First-principles data

Q: What does PET-OMat-S (machine-learned potential) give for Hf3PdCoPtAl3 [P-6]?
A: The elastic constant C44 is 87.28 GPa, the polycrystalline Poisson's ratio ν (Hill average) is 0.329, the polycrystalline longitudinal elastic wave velocity vl is 4.482 km s⁻¹, the S-wave velocity of the polycrystalline material is 2.262 km s⁻¹ and the Debye temperature from elastic wave velocities is 294.2 K.

Task: estimate the MACE-MPA-0 (machine-learned potential) result for Mn2Fe5Pd [P4mm].
Answer: elastic constant C44 103.2 GPa, polycrystalline Poisson's ratio ν (Hill average) 0.304, polycrystalline longitudinal elastic wave velocity vl 4.831 km s⁻¹, S-wave velocity of the polycrystalline material 2.563 km s⁻¹ and Debye temperature from elastic wave velocities 368.3 K

Task: estimate the PET-OMat-S (machine-learned potential) result for Nb3Ti2Mo2 [R-3m].
Answer: elastic constant C44 39.26 GPa, polycrystalline Poisson's ratio ν (Hill average) 0.422, polycrystalline longitudinal elastic wave velocity vl 5.026 km s⁻¹, S-wave velocity of the polycrystalline material 1.849 km s⁻¹ and Debye temperature from elastic wave velocities 242.6 K

Task: estimate the LDA result for silicon arsenide [R3m] (on the lattice of SiP).
Answer: elastic constant C44 24.67 GPa and polycrystalline Poisson's ratio ν (Hill average) 0.245

Task: estimate the PBEsol result for GaAl2Bi3 [P3m1] (on the lattice of GaAl2Sb3).
Answer: elastic constant C44 19.00 GPa, polycrystalline Poisson's ratio ν (Hill average) 0.350, polycrystalline longitudinal elastic wave velocity vl 3.596 km s⁻¹, S-wave velocity of the polycrystalline material 1.726 km s⁻¹ and Debye temperature from elastic wave velocities 187.9 K

Q: What does LDA give for Mg2NiAg [Fm-3m]?
A: The elastic constant C44 is 71.19 GPa, the polycrystalline Poisson's ratio ν (Hill average) is 0.324, the polycrystalline longitudinal elastic wave velocity vl is 5.018 km s⁻¹, the S-wave velocity of the polycrystalline material is 2.558 km s⁻¹ and the Debye temperature from elastic wave velocities is 345.3 K.

Task: estimate the MACE-MPA-0 (machine-learned potential) result for MgAl2SiO6 [R-3].
Answer: elastic constant C44 100.6 GPa, polycrystalline Poisson's ratio ν (Hill average) 0.230, polycrystalline longitudinal elastic wave velocity vl 10.12 km s⁻¹, S-wave velocity of the polycrystalline material 5.993 km s⁻¹ and Debye temperature from elastic wave velocities 943.9 K

Q: What does PET-MAD-S 1.6 (machine-learned potential) give for NaSrLaBr6 [P3]?
A: The elastic constant C44 is 21.69 GPa, the polycrystalline Poisson's ratio ν (Hill average) is 0.297, the polycrystalline longitudinal elastic wave velocity vl is 3.488 km s⁻¹, the S-wave velocity of the polycrystalline material is 1.876 km s⁻¹ and the Debye temperature from elastic wave velocities is 202.3 K.

Q: What does PET-OMAD-S (machine-learned potential) give for Sr2Zn3Al5 [P-4m2]?
A: The elastic constant C44 is 39.91 GPa, the polycrystalline Poisson's ratio ν (Hill average) is 0.249, the polycrystalline longitudinal elastic wave velocity vl is 4.862 km s⁻¹, the S-wave velocity of the polycrystalline material is 2.812 km s⁻¹ and the Debye temperature from elastic wave velocities is 339.4 K.

Q: What does MACE-MPA-0 (machine-learned potential) give for Mn2Ti3GaS8 [R-3m] (remark: not the ground state)?
A: The elastic constant C44 is 25.95 GPa, the polycrystalline Poisson's ratio ν (Hill average) is 0.332, the polycrystalline longitudinal elastic wave velocity vl is 5.894 km s⁻¹, the S-wave velocity of the polycrystalline material is 2.956 km s⁻¹ and the Debye temperature from elastic wave velocities is 369.9 K.

Task: estimate the r2SCAN result for Pb2BiI [R-3m].
Answer: elastic constant C44 21.51 GPa, polycrystalline Poisson's ratio ν (Hill average) 0.280, polycrystalline longitudinal elastic wave velocity vl 2.525 km s⁻¹, S-wave velocity of the polycrystalline material 1.396 km s⁻¹ and Debye temperature from elastic wave velocities 138.1 K

Q: What does vdW-DF2 give for Ga4GeSb2Se [I-42m]?
A: The elastic constant C44 is 26.89 GPa, the polycrystalline Poisson's ratio ν (Hill average) is 0.233, the polycrystalline longitudinal elastic wave velocity vl is 3.686 km s⁻¹, the S-wave velocity of the polycrystalline material is 2.175 km s⁻¹ and the Debye temperature from elastic wave velocities is 229.9 K.

Task: estimate the PBEsol result for Pu4BiP3 [Pm-3m].
Answer: elastic constant C44 25.21 GPa, maximum spin magnetic moment on a single atom 4.686 μB, polycrystalline Poisson's ratio ν (Hill average) 0.258, polycrystalline longitudinal elastic wave velocity vl 3.635 km s⁻¹, S-wave velocity of the polycrystalline material 2.076 km s⁻¹ and Debye temperature from elastic wave velocities 237.0 K

Task: estimate the MACE-MPA-0 (machine-learned potential) result for Mn5Si2Al [I4/mmm].
Answer: elastic constant C44 114.3 GPa, polycrystalline Poisson's ratio ν (Hill average) 0.278, polycrystalline longitudinal elastic wave velocity vl 6.067 km s⁻¹, S-wave velocity of the polycrystalline material 3.365 km s⁻¹ and Debye temperature from elastic wave velocities 497.2 K

Q: What does PET-OMat-S (machine-learned potential) give for SrLa2Ni3Ag3 [P-62m]?
A: The elastic constant C44 is 22.25 GPa and the polycrystalline Poisson's ratio ν (Hill average) is 0.421.

Task: estimate the PET-OMAD-S (machine-learned potential) result for Sc4PdAg3 [P4/mmm].
Answer: elastic constant C44 49.61 GPa, polycrystalline Poisson's ratio ν (Hill average) 0.336, polycrystalline longitudinal elastic wave velocity vl 4.501 km s⁻¹, S-wave velocity of the polycrystalline material 2.237 km s⁻¹ and Debye temperature from elastic wave velocities 281.1 K

Task: estimate the CHGNet 0.3.0 (machine-learned potential) result for La3V2O7 [I4/mmm] (remark: not the ground state).
Answer: elastic constant C44 29.47 GPa, polycrystalline Poisson's ratio ν (Hill average) 0.368, polycrystalline longitudinal elastic wave velocity vl 5.510 km s⁻¹, S-wave velocity of the polycrystalline material 2.521 km s⁻¹ and Debye temperature from elastic wave velocities 355.1 K

Task: estimate the MACE-MPA-0 (machine-learned potential) result for MnCoZrSi2 [I-4m2].
Answer: elastic constant C44 107.5 GPa, polycrystalline Poisson's ratio ν (Hill average) 0.262, polycrystalline longitudinal elastic wave velocity vl 6.862 km s⁻¹, S-wave velocity of the polycrystalline material 3.896 km s⁻¹ and Debye temperature from elastic wave velocities 534.0 K

Q: What does PET-OMat-S (machine-learned potential) give for GdCoGe3 [I4mm]?
A: The elastic constant C44 is 34.08 GPa, the polycrystalline Poisson's ratio ν (Hill average) is 0.318, the polycrystalline longitudinal elastic wave velocity vl is 4.328 km s⁻¹, the S-wave velocity of the polycrystalline material is 2.237 km s⁻¹ and the Debye temperature from elastic wave velocities is 283.9 K.

Q: What does MACE-MPA-0 (machine-learned potential) give for chalcopyrite BeGeN2?
A: The elastic constant C44 is 203.9 GPa, the polycrystalline Poisson's ratio ν (Hill average) is 0.207, the polycrystalline longitudinal elastic wave velocity vl is 9.001 km s⁻¹, the S-wave velocity of the polycrystalline material is 5.470 km s⁻¹ and the Debye temperature from elastic wave velocities is 850.7 K.

Q: What does PBEsol give for SnGeS2 [P4/mmm]?
A: The elastic constant C44 is 19.54 GPa, the polycrystalline Poisson's ratio ν (Hill average) is 0.277, the polycrystalline longitudinal elastic wave velocity vl is 4.764 km s⁻¹, the S-wave velocity of the polycrystalline material is 2.646 km s⁻¹ and the Debye temperature from elastic wave velocities is 316.0 K.

Task: estimate the MACE-MPA-0 (machine-learned potential) result for Zn2GeSnAs4 [I-42m].
Answer: elastic constant C44 32.84 GPa, polycrystalline Poisson's ratio ν (Hill average) 0.316, polycrystalline longitudinal elastic wave velocity vl 4.246 km s⁻¹, S-wave velocity of the polycrystalline material 2.201 km s⁻¹ and Debye temperature from elastic wave velocities 251.4 K

Q: What does PBEsol give for Ag3TeO3F3 [R3]?
A: The elastic constant C44 is 9.29 GPa, the polycrystalline Poisson's ratio ν (Hill average) is 0.424, the polycrystalline longitudinal elastic wave velocity vl is 2.980 km s⁻¹, the S-wave velocity of the polycrystalline material is 1.080 km s⁻¹ and the Debye temperature from elastic wave velocities is 150.8 K.

Task: estimate the WC result for LiNbIrTl [F-43m].
Answer: elastic constant C44 79.26 GPa, polycrystalline Poisson's ratio ν (Hill average) 0.345, polycrystalline longitudinal elastic wave velocity vl 4.319 km s⁻¹, S-wave velocity of the polycrystalline material 2.102 km s⁻¹ and Debye temperature from elastic wave velocities 278.4 K

Task: estimate the SevenNet-0 (machine-learned potential) result for neptunium tetrabromide [I41/amd].
Answer: elastic constant C44 4.03 GPa, polycrystalline Poisson's ratio ν (Hill average) 0.312, polycrystalline longitudinal elastic wave velocity vl 2.319 km s⁻¹, S-wave velocity of the polycrystalline material 1.212 km s⁻¹ and Debye temperature from elastic wave velocities 126.4 K

Q: What does PET-MAD-S 1.6 (machine-learned potential) give for In2Al3As4Bi [I-4m2]?
A: The elastic constant C44 is 40.02 GPa, the polycrystalline Poisson's ratio ν (Hill average) is 0.282, the polycrystalline longitudinal elastic wave velocity vl is 4.376 km s⁻¹, the S-wave velocity of the polycrystalline material is 2.410 km s⁻¹ and the Debye temperature from elastic wave velocities is 267.2 K.

Task: estimate the SevenNet-0 (machine-learned potential) result for potassium hydrogen fluoride [P63/mmc].
Answer: elastic constant C44 2.50 GPa, polycrystalline Poisson's ratio ν (Hill average) 0.391, polycrystalline longitudinal elastic wave velocity vl 3.680 km s⁻¹, S-wave velocity of the polycrystalline material 1.558 km s⁻¹ and Debye temperature from elastic wave velocities 200.6 K

Task: estimate the MACE-MPA-0 (machine-learned potential) result for Cr5Te4 [I4/m].
Answer: elastic constant C44 32.10 GPa, polycrystalline Poisson's ratio ν (Hill average) 0.250, polycrystalline longitudinal elastic wave velocity vl 3.470 km s⁻¹, S-wave velocity of the polycrystalline material 2.003 km s⁻¹ and Debye temperature from elastic wave velocities 242.1 K

Task: estimate the MACE-MPA-0 (machine-learned potential) result for Mn2Pt3Ni2 [R3m].
Answer: elastic constant C44 67.35 GPa, polycrystalline Poisson's ratio ν (Hill average) 0.332, polycrystalline longitudinal elastic wave velocity vl 4.417 km s⁻¹, S-wave velocity of the polycrystalline material 2.216 km s⁻¹ and Debye temperature from elastic wave velocities 306.7 K

Task: estimate the SevenNet-0 (machine-learned potential) result for TiTaMn4 [P-3m1].
Answer: elastic constant C44 32.68 GPa, polycrystalline Poisson's ratio ν (Hill average) 0.413, polycrystalline longitudinal elastic wave velocity vl 5.125 km s⁻¹, S-wave velocity of the polycrystalline material 1.975 km s⁻¹ and Debye temperature from elastic wave velocities 283.9 K

Task: estimate the PET-MAD-S 1.6+D3(BJ) (machine-learned potential) result for La2S2HF [P-6m2].
Answer: elastic constant C44 42.75 GPa, polycrystalline Poisson's ratio ν (Hill average) 0.276, polycrystalline longitudinal elastic wave velocity vl 5.141 km s⁻¹, S-wave velocity of the polycrystalline material 2.861 km s⁻¹ and Debye temperature from elastic wave velocities 357.5 K

Task: estimate the SOGGA result for BaLiPt [P4/nmm].
Answer: elastic constant C44 23.75 GPa, polycrystalline Poisson's ratio ν (Hill average) 0.301, polycrystalline longitudinal elastic wave velocity vl 2.854 km s⁻¹, S-wave velocity of the polycrystalline material 1.522 km s⁻¹ and Debye temperature from elastic wave velocities 177.8 K